Simulation summary

Crystal & System & Method & Remark & Relaxation volume (charge -1, Fermi level at the valence band top) [Å³] & Relaxation volume (charge -1, Fermi level at the conduction band bottom) [Å³] \\
\hline
diamond cubic Si & hydrogen in an interstitial position (H_i), in the lowest form on its migration path & r2SCAN meta-GGA & this method missed its lab check & 0.4 & 3.2 \\